Computed values

Formula  Space group  Case  Functional  Remark  Result
tetragonal perovskite SnTiO3  P4mm  -  r²SCAN  -  onset of the high-absorption region (α ≥ 10/μm) 2.651 eV; reflectance R at λ = 589 nm 22.60 %; real refractive index (589 nm) 2.812; k (589 nm) 0.000; real refractive index (193 nm) 2.704; k (193 nm) 1.571
CaPd2GaGe  P4/nmm  (100) surface, 8.3 Å film  vdW-DF-cx  -  work function 3.59 eV
CuNO3  R-3c  -  HSE06  -  calculated largest eigenvalue gap in the neighborhood of the Fermi level 1.462 eV; calculated energy gap between occupied and unoccupied states 1.462 eV
TiTa2Ru4Al  R-3m  (11-20) surface, 10.9 Å film  HISS  -  near-Fermi-level density of states (DOS, window half-width ≈ 0.2 eV) 0.358 states/eV per atom
Zr2TiGeO8  C222  Nb_Ti center, 1 in 4  r²SCAN  -  total spin moment per cell 1 μB; largest local spin magnetic moment μ_spin 0.299 μB
Ca2MgCu2  P-3m1  Cd substituting for Mg, 1 in 6  GAM  doubtful: it relaxed to a cell whose proportions differ from the given one's by over 8%  energy of substitution -0.01 eV
TiMoCu  P4/nmm  neutral Cu-on-Ti antisite, 24-atom cell, from the pure elements  PBEsol  -  ΔEf 1.30 eV
Sr5Ga2 (0 0 1)  C2/c  8.1 Å film  HSE06  -  work function 2.68 eV